According to HSE06, Hg at the Ga position (Hg_Ga) in monoclinic InGaZnO4 (P2/m, no. 10) (Ga/Zn row ordering, q = 0, S = 1/2, near-Cs symmetry) has a total spin population on the Ga atoms of -0.01 electrons, a total spin population on the Hg atoms of 0.19 electrons, a total spin population on the In atoms of 0.00 electrons, a total spin population on the O atoms of 0.82 electrons and a total spin population on the Zn atoms of 0.00 electrons.